## wurtzite CdSe (P63mc), neutral Cd vacancy, 36-atom cell
PBEsol results
remark: doubtful
total spin moment m<sub>s</sub> of the cell: 0.491 Bohr magnetons
largest local spin magnetic moment μ<sub>spin</sub>: 0.055 Bohr magnetons

## magnesium metavanadate (MgV<sub>2</sub>O<sub>6</sub>) (Amm2), point defect N<sub>O</sub> (1-fold site), 1 out of 24
r²SCAN+rVV10 results
total spin moment m<sub>s</sub> of the cell: 1 Bohr magnetons
largest local spin magnetic moment μ<sub>spin</sub>: 0.517 Bohr magnetons

## InGaAl2O6 (R3), Cd substituting for Ga, 1 in 4
LDA results
total spin moment m<sub>s</sub> of the cell: 1 Bohr magnetons
largest local spin magnetic moment μ<sub>spin</sub>: 0.107 Bohr magnetons

## Li6ZnCl8 (Fm-3m), neutral Cl vacancy (6-fold site), 30-atom cell
PBE results
total spin moment m<sub>s</sub> of the cell: 1 Bohr magnetons
largest local spin magnetic moment μ<sub>spin</sub>: 0.236 Bohr magnetons

## AlN<sub>6</sub>Sc<sub>2</sub>Y<sub>3</sub> (P2/m), point defect V<sub>Y</sub> (q = 0) (site 1 of 2), 24-atom simulation cell
revTPSS results
remark: doubtful: the moment doesn't fit the electron count, so bands are partly filled on this k-mesh
total spin moment m<sub>s</sub> of the cell: 2.509 Bohr magnetons
largest local spin magnetic moment μ<sub>spin</sub>: 0.239 Bohr magnetons

## Ta2O5 (Cmmm), P substituting for O (site 3 of 3), 20% P
LAK results
total spin moment m<sub>s</sub> of the cell: 1 Bohr magnetons
largest local spin magnetic moment μ<sub>spin</sub>: 0.388 Bohr magnetons

## α-chromia, point defect O<sub>i</sub> (q = 0), 40-atom simulation cell
rSCAN results
total spin moment m<sub>s</sub> of the cell: 0.000 Bohr magnetons
largest local spin magnetic moment μ<sub>spin</sub>: 2.748 Bohr magnetons

## WMo3S6Se2 (P-6m2), neutral S-on-Mo antisite (site 2 of 2), 36-atom cell
LDA results
total spin moment m<sub>s</sub> of the cell: 0.002 Bohr magnetons
largest local spin magnetic moment μ<sub>spin</sub>: 0.001 Bohr magnetons